Calculated properties

[DFT-PBEsol] monoclinic ordered Mg0.25Zn0.75O (Pm, no. 6), copper atom occupying a zinc lattice site (Cu_Zn) (site 2 of 6), site fraction 1/12: total magnetization of the cell = 0.999 μB, maximum site-projected spin moment = 0.558 μB
[DFT-PBE] Sc2AlIn3N6 (C2/m), (010) surface, 9.5 Å film: E_vac − E_VBM = 3.78 eV
[DFT-PBE] Bi2InSbTe6, isolated sheet (remark: doubtful): E_vac − E_VBM = 5.19 eV
[DFT-PBEsol] bcc elemental iron (110) surface, film thickness 12.0 Å: electronic DOS in a window of about ±0.2 eV centered on the Fermi energy = 1.085 states/eV per atom, spin polarization near EF = 20.11 %, maximum site-projected spin moment = 2.551 μB